DFT results

r2SCAN predicts that an O atom (bonded to 1 In and 2 Ga; to 1 In and 3 Ga without the defect; 1.78 Å from the defect) at an O vacancy (charge +2; the missing O was bonded to 2 Ga and 1 Zn; nearest metals Ga at 2.3 Å, Zn at 2.4 Å, Ga at 2.4 Å, Ga at 3.1 Å and In at 3.5 Å) in amorphous InGaZnO4 (remark: not checked against measurements; a learned potential made the glass; without the cell's charged background, about 0.2 eV higher per unit of positive charge; with the core hole its sign may differ) has an initial-state O 1s binding-energy shift (relative to its element's mean in the defect-free film) of 0.16 eV and an initial-state O 1s binding-energy shift (relative to the same atom without the defect) of 0.42 eV.